Calculated properties

the gas-phase oxidative addition Pt(CH3)2(CO)2 + Cl2 → Pt(CH3)2Cl2(CO)2 by r2SCAN-D4 on a saddle from the learned potential OrbMol-v2 (remark: not checked against measurements; DFT didn't confirm this saddle) => transition-state electronic energy relative to the separated reactants (singlet path) 71.8 kJ/mol
trimethylsilylated α-cristobalite SiO2(101) (2.4 OSiMe3/nm², 2.4 OH/nm²), C atom (in a molecule with no bond to the surface; bonded to H, C and N; one of 2 alike) of intact adsorbed 1,3-dimethylimidazol-2-ylidene, coverage 0.61 × 10¹⁴ cm⁻² by PBEsol ΔSCF on r2SCAN+rVV10 geometries (remark: its lab check passed, but had no case like this; one of several forms of this termination) => core-level C 1s binding energy (from the vacuum level of the adsorbate-free surface, calibrated to one measured line) 291.00 eV
the reactant complex of the gas-phase protolysis Al(CH3)2Cl + (CH3)2NNH2 → Al(CH3N(CH3)NH)(CH3)Cl + CH4, singlet by ωB97X-D3(BJ) => H-C distance (bond that the reaction forms) 2.91 Å, H-C Mayer bond order (bond that the reaction forms) 0.00
luzonite-type Ga3AlAs4, point defect Ti_Ga, chemically ordered alloy by hybrid DFT (HSE06) (remark: less sure for a partly filled d or f shell; this method missed its lab check) => transition level above valence band (+1/0) 0.35 eV, transition level below conduction band (+1/0) 1.32 eV, transition level above valence band (0/-1) 1.32 eV, transition level below conduction band (0/-1) 0.35 eV
α-alumina in R-3c, point defect Au_Al, N↑ − N↓ equivalent to 2 μB at q = 0 and 1 μB at q = -1 by HISS => mass-weighted displacement ΔQ between the charge states (0/-1) 2.87 amu^½ Å, largest displacement of an atom between the charge states (0/-1) 0.18 Å
amorphous InGaZnO_x (In/Ga/Zn molar ratio 5/1/6), Zn atom (bonded to 3 O; to 4 O without the defect; 3.12 Å from the defect) at interstitial H (charge -1; as a hydroxyl; nearest metals Zn at 2.5 Å, Zn at 2.6 Å, Ga at 2.7 Å, In at 2.7 Å and In at 2.8 Å) by HSE06 on r2SCAN geometries (remark: such values missed their lab check; a learned potential made the glass; it may ionize in a larger cell; metals trap two of the electrons, and in HSE06 such forms are almost never as stable as charge +1; includes a lasting rearrangement of the glass) => quadrupole coupling C_Q of ⁶⁷Zn 28.5 MHz
gas-phase reaction Ru(cyclo[CHCHCHCHN])(EtCp) + Si(OH)3(Si(OH)3) → Ru(cyclo[CHCHCHCHN])(Si(OH)3) + Si(OH)3(cyclo[C(CH2CH3)CHCHCHCH]), second reactant: a molecular model of an oxygen vacancy, which is an Si-Si bond; surface modeled: silica by ωB97X-D3(BJ) => transition-state entropy at 298 K and 1 bar (relative to the separated reactants, singlet path, step 1 of 2) -231.3 J/(mol K), zero-point contribution to the transition-state enthalpy (relative to the separated reactants, singlet path, step 1 of 2) 9.7 kJ/mol
loss of one H atom from adsorbed CH3N(C)CHCHO to the Co(0001) surface, leaving CH3N(C)CHCO* and H* by rev-vdW-DF2 (remark: not checked against measurements) => reaction energy (each species adsorbed separately) -0.15 eV
Zn substituting for Hf near the a-HfO2/a-InGaZnO4 interface, distance to interface 2 = 1.3 Å, in a-HfO2, O coordination number 6 by TASK (remark: one site in one model; shallow levels aren't counted; includes a wider rearrangement of the stack) => stable charge with the Fermi level at the VBM of amorphous InGaZnO4 2 e, stable charge with the Fermi level at the CBM of amorphous InGaZnO4 -2 e
bare bixbyite In2O3(111), recoil ejection of O from the surface, kick 50° from the outward normal at a random open azimuth to the outermost O, which has 3 O-In bonds to the surface, 1.78 nm² cell at 0 K, single trajectory after a 7.885 eV recoil by r2SCAN molecular dynamics => magnetic moment within the O's atomic spheres (at 8.68 fs) 0.00 μB, magnetic moment within the O's atomic spheres (at 19.33 fs) 0.76 μB, magnetic moment within the O's atomic spheres (at 32.54 fs) 1.10 μB, magnetic moment within the O's atomic spheres (at 52.5 fs) 1.37 μB
InGaZnO4 in the amorphous state, Zn atom (bonded to 4 O; 3.21 Å from the defect) at an O vacancy with one H 3.5 Å away (charge -1; as H on metal; the missing O was bonded to 3 In and 1 Zn; the metals nearest to the vacant site are Zn at 1.5 Å, Zn at 1.7 Å, Zn at 1.8 Å, Zn at 2.4 Å and Zn at 3.2 Å) by DFT (r2SCAN) (remark: not checked against measurements; a learned potential made the glass; metals trap two of the electrons, and in HSE06 such forms are almost never as stable as charge +1; includes a lasting rearrangement of the glass; without the cell's charged background, about 0.2 eV higher per unit of positive charge; with the core hole its sign may differ) => initial-state Zn 1s binding-energy shift (relative to its element's mean in the defect-free film) -0.34 eV, initial-state Zn 1s binding-energy shift (relative to the same atom without the defect) 0.17 eV
the first intermediate in the aqueous cleavage of the Si-Si bond of SiH3-SiH3 (a cluster model of silicon) by OH⁻, 2 further explicit waters, etchant at 1 mol/L, associative path; at this point: adduct by B3LYP-D4/C-PCM => Si-Si distance (bond to the leaving group) 2.353 Å, Si-O distance (new bond) 1.906 Å, angle between the new bond and the bond to the leaving group 91 degrees